crystal & symmetry & system & method & remark & result \\
\hline
m-HfO$_2$ & - & fluorine at the oxygen position, charge -1, on the O site with 3 Hf at 2.04 to 2.14 Å & r2SCAN & - & average Bader charge of 2 O atoms 2.9 Å from the defect center -1.36 e; Bader effective charge of an individual O atom at a distance of 3.0 Å from the defect center -1.36 e; Bader effective charge of an individual O atom at a distance of 3.3 Å from the defect center -1.36 e; Bader effective charge of an individual Hf atom at a distance of 3.6 Å from the defect center 2.63 e; Bader effective charge of an individual O atom at a distance of 3.6 Å from the defect center -1.35 e; Bader effective charge of an individual Hf atom at a distance of 3.9 Å from the defect center 2.61 e \\
quartz (SiO$_2$) & P3$_2$21, No. 154 & phosphorus at the silicon position adjacent to a vacancy on the oxygen sublattice, charge +1, atom: O with 1 P at 1.56 Å and 1 Si at 1.69 Å, 1.6 Å from the defect & r2SCAN & - & net Bader charge on O in the ground state -1.57 e; shift in the QTAIM atomic charge of O from its value in the defect-free crystal 0.05 e \\
sapphire (Al$_2$O$_3$) & - & magnesium at the aluminum position adjacent to a vacancy on the oxygen sublattice, charge +1, atom: O with 3 Al at 1.80 to 1.95 Å and 1 Mg at 1.91 Å, 1.9 Å from the defect & r2SCAN & - & net Bader charge on O in the ground state -1.65 e; shift in the QTAIM atomic charge of O from its value in the defect-free crystal 0.02 e \\
bare amorphous InGaZnO$_4$ substrate & - & O atom (bonded to H and C, and to Ga of the surface; donating an H bond to O) of intact adsorbed hexafluoroacetylacetone (enol), coverage 0.86 per nm² & r2SCAN on r2SCAN+rVV10 geometries & one small patch, and a learned potential made the glass; at best metastable, as a reacted form is lower; a bond of the surface opens & net Bader charge of the oxygen atom in the ground state -1.18 e; q$_{Bader}$(O) with the core hole (hole charge included) -0.71 e; adsorbate Bader electron gain in the core-hole state (overstates charge transfer) 0.29 \\